* SrCaMnTe3 (Cmcm): r2SCAN+rVV10 (remark: elastically unstable) elastic constant C<sub>11</sub> 71.4 GPa, elastic constant C<sub>12</sub> 26.1 GPa, elastic constant C<sub>13</sub> 15.1 GPa, elastic constant C<sub>22</sub> 54.3 GPa, elastic constant C<sub>23</sub> 15.9 GPa, elastic constant C<sub>33</sub> 46.1 GPa